Simulation summary

r2SCAN meta-GGA predicts that perovskite KMgH3 has a mean energy to give off all its H2 of 1.20 eV per molecule and a mass that it can give off as H2 of 4.55 %.